NiCr2S4 [C2/m], interchange of one Cr atom and one Ni atom, charge: 0
functional: r2SCAN meta-GGA
energy to exchange two nearby atoms: 0.42 eV

Sr3Sc(BO3)3 [R-3], interchange of one Sc atom and one Sr atom, charge: 0
functional: r2SCAN meta-GGA
energy to exchange two nearby atoms: 1.66 eV

La3B2N5 [P21/c], interchange of one B atom and one La atom, charge: 0
functional: r2SCAN meta-GGA
remark: ends as another defect, in which an exchanged atom lies far from the site that it was given
energy to exchange two nearby atoms: 6.74 eV

Mg2Co2AgZn5 [P4/mbm], interchange of one Co atom and one Zn atom, charge: 0
functional: r2SCAN meta-GGA
energy to exchange two nearby atoms: -0.24 eV

2H-WS2, interchange of one S atom and one W atom, charge: 0
functional: r2SCAN+rVV10
energy to exchange two nearby atoms: 9.82 eV

Hf5N2 [C2/c], interchange of one Hf atom and one N atom, charge: 0
functional: r2SCAN meta-GGA
remark: ends as another defect, in which an exchanged atom lies far from the site that it was given
energy to exchange two nearby atoms: 8.49 eV

AsSe2 [C2], interchange of one As atom and one Se atom, charge: 0
functional: r2SCAN+rVV10
energy to exchange two nearby atoms: 1.10 eV

Hf3Cu4Ge2 [P-62m], interchange of one Cu atom and one Ge atom, charge: 0
functional: r2SCAN meta-GGA
energy to exchange two nearby atoms: 1.10 eV

BiTa7O19 [P-6c2], Bi and Ta on each other's sites, charge: 0
functional: r2SCAN meta-GGA
energy to exchange two nearby atoms: 2.05 eV

Ti6GaC4 [Cmcm], interchange of one Ga atom and one Ti atom, charge: 0
functional: r2SCAN meta-GGA
energy to exchange two nearby atoms: 4.37 eV

YIrGe2 [Immm], interchange of one Ge atom and one Ir atom, charge: 0
functional: r2SCAN meta-GGA
energy to exchange two nearby atoms: 2.15 eV

MnP-type NiSi, interchange of one Ni atom and one Si atom, charge: 0
functional: r2SCAN meta-GGA
energy to exchange two nearby atoms: 2.69 eV